With r2SCAN, we obtain for monoclinic (P21/c) Hf0.5Zr0.5O2 with Se on 1.56% of the anion sites (stress-free, one quasi-random Hf16Zr16O63Se cell) (remark: not checked against measurements) a tr(ε∞)/3 of 4.86.

With LDA, we obtain for polar orthorhombic (Pca21) Hf0.25Zr0.75O2 with Al on 12.5% of the cation sites and compensating vacancies on 3.12% of the O sites (stress-free, one quasi-random Zr21Hf7Al4O62 cell) (remark: not checked against measurements; a more distorted form of the stress-free polar phase is lower) a tr(ε∞)/3 of 5.15.

With LDA, we obtain for Al-doped, O-deficient tetragonal Hf0.25Zr0.75O2 (P42/nmc) with Al on 6.25% of cation sites and compensating vacancies on 1.56% of O sites (stress-free, one quasi-random Zr23Hf7Al2O63 cell) (remark: not checked against measurements; the cell is held, and may deform if free) a tr(ε∞)/3 of 5.36.

With PBEsol, we obtain for ZrO2 in the tetragonal P42/nmc phase with 1.56% anion-site C substitution and compensating vacancies on 1.56% of the O sites (stress-free, Zr32CO62 cell) (remark: not checked against measurements) a tr(ε∞)/3 of 5.75.

Calculations on ZrO2:(Si,Ti) in the polar Pca2₁ phase, on 3.12% and 3.12% of cation sites respectively (stress-free, one quasi-random Zr30SiTiO64 cell) with LDA (remark: not checked against measurements; the polar phase is strongly distorted) yield a tr(ε∞)/3 of 5.48.

With PBEsol, we obtain for Sc+Mo co-substituted HfO2 with the tetragonal P42/nmc structure (cation-site fractions: 6.25% Sc, 3.12% Mo) (stress-free, one quasi-random Hf29Sc2MoO64 cell) (remark: not checked against measurements) a tr(ε∞)/3 of 5.27.

Calculations on Y+V co-substituted HfO2 with the tetragonal P42/nmc structure (cation-site fractions: 9.38% Y, 9.38% V) (stress-free, one quasi-random Hf26Y3V3O64 cell) with LDA (remark: not checked against measurements; the cell is held, and may deform if free) yield a tr(ε∞)/3 of 5.39.

Calculations on polar orthorhombic (Pca21) Hf0.75Zr0.25O2 with Mg on 3.12% of the cation sites and compensating vacancies on 1.56% of the O sites (stress-free, one quasi-random Hf23Zr8MgO63 cell) with LDA (remark: not checked against measurements) yield a tr(ε∞)/3 of 5.17.

Calculations on monoclinic (P21/c) HfO2 with La on 3.12% of the cation sites, Y on 3.12% of the cation sites and compensating vacancies on 1.56% of the O sites (stress-free, one quasi-random Hf30LaYO63 cell) with r2SCAN (remark: not checked against measurements) yield a tr(ε∞)/3 of 4.51.

Calculations on tetragonal P42/nmc Hf0.5Zr0.5O2 co-doped with Gd on 12.5% of cation sites and F on 6.25% of anion sites (stress-free, one quasi-random Hf14Zr14Gd4O60F4 cell) with r2SCAN+rVV10 (remark: not checked against measurements) yield a tr(ε∞)/3 of 4.73.

With LDA, we obtain for monoclinic (P21/c) ZrO2 with Ca on 6.25% of the cation sites and Ta on 12.5% of the cation sites (stress-free, one quasi-random Zr26Ta4Ca2O64 cell) (remark: not checked against measurements) a tr(ε∞)/3 of 5.31.

With PBEsol, we obtain for La+W co-substituted ZrO2 with the tetragonal P42/nmc structure (cation-site fractions: 12.5% La, 6.25% W) (stress-free, one quasi-random Zr26La4W2O64 cell) (remark: not checked against measurements; the tetragonal cell is distorted, and is tetragonal only on average; the cell is held, and may deform if free) a tr(ε∞)/3 of 5.55.

Calculations on monoclinic (P21/c) ZrO2 with Sc on 6.25% of the cation sites and W on 3.12% of the cation sites (stress-free, one quasi-random Zr29Sc2WO64 cell) with r2SCAN+rVV10 (remark: not checked against measurements) yield a tr(ε∞)/3 of 4.94.

Calculations on HfO2:(Ba,W) in the polar Pca2₁ phase, on 3.12% and 3.12% of cation sites respectively (stress-free, one quasi-random Hf30BaWO64 cell) with r2SCAN (remark: not checked against measurements) yield a tr(ε∞)/3 of 4.77.

With PBEsol, we obtain for tetragonal P42/nmc HfO2 co-doped with La on 3.12% of cation sites and H on 1.56% of anion sites (stress-free, one quasi-random Hf31LaO63H cell) (remark: not checked against measurements; the tetragonal cell is distorted, and is tetragonal only on average; the cell is held, and may deform if free) a tr(ε∞)/3 of 5.17.